Relaxed structures from a DFT study of the aqueous equilibrium [Cu(C2H3N3)2(H2O)3]²⁺ ⇌ [Cu(C2H2N3)(C2H3N3)(H2O)3]⁺ + H⁺; ligand, in any protonation state: 1,2,4-triazole

They can include metastable forms and fragments. Learned potentials proposed many of the starting structures.

A dissolved species (4 C, 1 Cu, 13 H, 6 N and 4 O atoms, charge +1, doublet), relaxed in B3LYP-D4 in a continuum of water:
28
pbc="F F F"
Cu -0.238 0.726 -0.087
C -0.014 -0.962 3.542
N 0.611 -2.005 2.946
C 0.642 -1.631 1.657
N 0.071 -0.436 1.475
N -0.355 0.002 2.691
H -0.225 -0.903 4.61
H 1.073 -2.211 0.843
C 1.919 -0.619 -1.762
N 0.607 -0.545 -1.391
C 0.016 -1.554 -2.031
N 0.944 -2.189 -2.749
N 2.157 -1.614 -2.594
H 2.684 0.067 -1.408
H -1.035 -1.828 -1.989
O -1.1 2.066 1.238
O 1.845 1.91 0.296
O -0.591 2.069 -1.601
O -2.454 -0.193 -0.49
H 0.819 -3.002 -3.353
H -2.054 2.164 1.083
H -1.013 1.519 2.072
H 1.96 2.002 1.255
H 1.789 2.822 -0.028
H -0.892 1.652 -2.425
H -1.27 2.729 -1.382
H -3.094 0.478 -0.774
H -2.801 -0.515 0.356

A dissolved species (4 C, 1 Cu, 11 H, 6 N and 3 O atoms, charge +1, doublet), relaxed in B3LYP-D4 in a continuum of water:
25
pbc="F F F"
Cu -0.474 0.556 -0.542
C 0.618 -2.962 -2.106
N 1.493 -3.069 -1.078
C 1.292 -1.93 -0.399
N 0.351 -1.173 -0.975
N -0.089 -1.837 -2.079
H 0.493 -3.715 -2.885
H 1.817 -1.638 0.508
C 2.014 1.467 0.92
N 0.762 0.923 0.98
C 0.579 0.629 2.267
N 1.678 0.99 2.931
N 2.599 1.523 2.099
H 2.477 1.815 -0.001
H -0.3 0.174 2.718
O -1.456 0.379 -2.329
O -2.223 -0.193 0.733
O -1.122 2.494 -0.48
H 1.859 0.902 3.932
H -2.423 0.373 -2.24
H -1.184 -0.552 -2.578
H -2.556 -1.051 0.423
H -2.997 0.392 0.717
H -1.958 2.656 -0.95
H -1.25 2.85 0.415

A dissolved species (4 C, 1 Cu, 11 H, 6 N and 3 O atoms, charge +1, doublet), relaxed in B3LYP-D4 in a continuum of water:
25
pbc="F F F"
Cu -0.178 -0.254 0.062
C -2.52 1.955 2.557
N -2.382 0.884 3.386
C -1.623 -0.017 2.726
N -1.315 0.486 1.549
N -1.877 1.729 1.437
H -3.083 2.852 2.805
H -1.323 -0.989 3.11
C 2.527 -0.893 -2.902
N 1.579 -1.737 -3.391
C 0.543 -1.692 -2.524
N 0.852 -0.856 -1.555
N 2.102 -0.35 -1.787
H 3.488 -0.711 -3.379
H -0.382 -2.255 -2.623
O 1.809 1.068 0.603
O -0.854 1.396 -1.036
O 0.053 -1.899 1.012
H -2.775 0.78 4.323
H 1.635 -2.296 -4.244
H 2.266 0.665 1.355
H 2.274 0.725 -0.191
H -0.137 1.93 -1.414
H -1.293 1.961 -0.358
H 0.614 -2.48 0.478

A dissolved species (4 C, 1 Cu, 9 H, 6 N and 2 O atoms, charge +1, doublet), relaxed in B3LYP-D4 in a continuum of water:
22
pbc="F F F"
Cu 0.046 0.056 -0.312
C -2.848 -2.803 -0.287
N -3.243 -2.193 -1.439
C -2.375 -1.181 -1.653
N -1.494 -1.18 -0.674
N -1.787 -2.201 0.191
H -3.354 -3.661 0.153
H -2.407 -0.491 -2.492
C 2.785 1.901 2.025
N 3.024 2.662 0.921
C 2.19 2.213 -0.039
N 1.475 1.224 0.461
N 1.848 1.023 1.766
H 3.306 2.023 2.973
H 2.135 2.61 -1.05
O 0.634 -1.338 1.066
O -0.466 1.152 -1.768
H -0.15 -1.877 1.302
H 0.054 1.966 -1.812
H 3.703 3.419 0.831
H 0.962 -0.874 1.862
H -4.037 -2.449 -2.028

A dissolved species (4 C, 1 Cu, 13 H, 6 N and 4 O atoms, charge +1, doublet), relaxed in B3LYP-D4 in a continuum of water:
28
pbc="F F F"
Cu -0.243 0.734 -0.095
C -0.013 -0.949 3.535
N 0.614 -1.991 2.94
C 0.642 -1.62 1.651
N 0.069 -0.426 1.468
N -0.356 0.012 2.683
H -0.222 -0.888 4.604
H 1.073 -2.202 0.838
C 1.914 -0.618 -1.764
N 0.601 -0.54 -1.398
C 0.01 -1.548 -2.038
N 0.94 -2.186 -2.751
N 2.153 -1.614 -2.593
H 2.679 0.068 -1.407
H -1.042 -1.819 -2.002
O -1.102 2.074 1.232
O 1.841 1.919 0.285
O -0.597 2.079 -1.608
O -2.462 -0.172 -0.526
H 0.814 -3 -3.356
H -2.055 2.182 1.081
H -1.015 1.526 2.066
H 1.974 1.978 1.244
H 1.773 2.842 -0.004
H -0.902 1.661 -2.43
H -1.276 2.738 -1.387
H -3.139 0.521 -0.482
H -2.675 -0.761 0.214

A dissolved species (4 C, 1 Cu, 13 H, 6 N and 4 O atoms, charge +1, doublet), relaxed in B3LYP-D4 in a continuum of water:
28
pbc="F F F"
Cu -0.237 0.72 -0.081
C -0.015 -0.961 3.55
N 0.615 -2.002 2.958
C 0.647 -1.631 1.668
N 0.073 -0.438 1.483
N -0.356 0 2.698
H -0.228 -0.901 4.618
H 1.082 -2.212 0.856
C 1.918 -0.63 -1.755
N 0.605 -0.552 -1.386
C 0.012 -1.556 -2.029
N 0.939 -2.193 -2.747
N 2.153 -1.623 -2.589
H 2.684 0.053 -1.397
H -1.04 -1.827 -1.989
O -1.097 2.062 1.243
O 1.848 1.905 0.298
O -0.589 2.066 -1.595
O -2.451 -0.205 -0.476
H 0.811 -3.003 -3.355
H -2.051 2.162 1.089
H -1.01 1.516 2.077
H 1.98 1.968 1.257
H 1.778 2.827 0.004
H -0.876 1.651 -2.425
H -1.275 2.719 -1.381
H -3.026 0.396 -0.974
H -2.895 -0.311 0.38

A dissolved species with 12 outer waters (4 C, 1 Cu, 37 H, 6 N and 16 O atoms, charge +1, doublet), relaxed in B3LYP-D4 in a continuum of water:
64
pbc="F F F"
Cu 0.799 0.322 0.135
C 0.33 -0.433 4.071
N 0.671 -1.705 3.771
C 0.931 -1.646 2.453
N 0.768 -0.413 1.977
N 0.376 0.377 3.018
H 0.05 -0.091 5.068
H 1.226 -2.494 1.839
C 3.002 -1.728 -0.32
N 1.741 -1.299 -0.613
C 1.293 -2.173 -1.516
N 2.247 -3.076 -1.741
N 3.34 -2.812 -0.991
H 3.657 -1.232 0.392
H 0.32 -2.172 -2.002
O -0.288 1.936 0.883
O 2.872 1.472 0.505
O 0.778 1.177 -1.691
O -1.507 -0.713 -0.241
H 2.221 -3.894 -2.389
H -1.162 2.029 0.417
H -0.453 1.666 1.813
H 2.773 1.876 1.399
H 2.924 2.225 -0.101
H -0.053 1.015 -2.209
H 0.877 2.17 -1.651
H -2.023 0.106 -0.319
H -1.815 -1.137 0.6
O -1.862 3.061 -4.654
H -1.073 3.204 -5.198
H -1.733 2.174 -4.24
O -1.684 4.254 -2.214
H -1.783 3.938 -3.15
H -2.095 5.131 -2.178
O 2.261 -5.282 -3.446
H 2.141 -5.059 -4.383
H 1.562 -5.928 -3.257
O -1.424 -4.403 2.415
H -0.934 -4.409 3.276
H -2.126 -5.062 2.518
O 1.017 4.326 1.142
H 0.443 3.526 1.068
H 0.426 5.046 1.408
O 2.282 2.572 2.995
H 1.545 1.932 3.111
H 1.871 3.34 2.545
O 1.009 3.861 -1.661
H 0.076 4.103 -1.869
H 1.128 4.147 -0.731
O -2.466 2.154 -0.681
H -3.357 2.265 -0.319
H -2.268 2.989 -1.181
O -1.954 -1.836 -2.67
H -1.872 -1.566 -1.72
H -2.853 -2.183 -2.766
O -1.561 0.861 -3.058
H -2.09 1.195 -2.305
H -1.76 -0.105 -3.1
O -2.437 -1.884 2.03
H -2.182 -1.372 2.812
H -2.068 -2.789 2.186
O 0.066 -4.188 4.712
H -0.468 -4.124 5.518
H 0.327 -3.245 4.49

A dissolved species with 12 outer waters (4 C, 1 Cu, 35 H, 6 N and 15 O atoms, charge +1, doublet), relaxed in B3LYP-D4 in a continuum of water:
61
pbc="F F F"
Cu 0.699 0.941 -1.039
C 2.084 -2.505 -2.579
N 2.895 -2.572 -1.495
C 2.631 -1.424 -0.851
N 1.719 -0.698 -1.499
N 1.362 -1.392 -2.615
H 2.023 -3.277 -3.346
H 3.094 -1.118 0.085
C 2.634 2.349 0.84
N 1.776 1.313 0.615
C 1.737 0.652 1.773
N 2.537 1.271 2.64
N 3.115 2.351 2.067
H 2.891 3.094 0.09
H 1.162 -0.244 1.992
O -0.157 0.748 -2.878
O -0.927 -0.173 0.139
O -0.081 2.78 -0.875
H 2.733 1.013 3.632
H -1.162 0.682 -2.845
H 0.196 -0.139 -3.156
H -0.688 -1.133 0.154
H -1.85 -0.158 -0.205
H -0.865 3.023 -1.428
H -0.273 3.066 0.061
O 3.527 -4.645 0.171
H 3.379 -3.948 -0.532
H 3.358 -5.492 -0.269
O -0.112 3.056 -4.435
H -0.363 2.853 -5.348
H -0.001 2.182 -3.998
O -2.079 3.487 -2.59
H -2.477 4.368 -2.529
H -1.469 3.506 -3.369
O -2.791 0.813 -2.833
H -3.141 0.416 -2.001
H -2.804 1.784 -2.695
O 1.451 -3.796 1.758
H 2.199 -4.173 1.227
H 1.143 -4.524 2.318
O -1.537 1.075 2.453
H -1.23 0.53 1.68
H -1.208 0.626 3.246
O -4.216 1.082 1.782
H -4.752 0.608 2.436
H -3.301 1.083 2.15
O -3.203 -2.968 0.263
H -3.537 -3.674 -0.31
H -2.22 -3.029 0.204
O -0.566 3.498 1.665
H 0.282 3.688 2.094
H -0.874 2.646 2.063
O -3.634 -0.355 -0.501
H -3.587 -1.31 -0.257
H -3.932 0.125 0.309
O -0.442 -2.857 0.066
H 0.238 -3.226 0.691
H -0.135 -3.098 -0.821
O 3.12 0.62 5.281
H 2.459 0.934 5.919
H 3.171 -0.337 5.434
